Simulation summary

Task: estimate the MS2 result for CaRbCsClI<sub>3</sub> [Imm2, No. 44] (remark: doubtful: it includes the strain energy of another functional's geometry).
Answer: enthalpy of mixing ΔH<sub>mix</sub> from the Immm end members Cs<sub>2</sub>CaClI<sub>3</sub> and Rb<sub>2</sub>CaClI<sub>3</sub> 0.495 meV per atom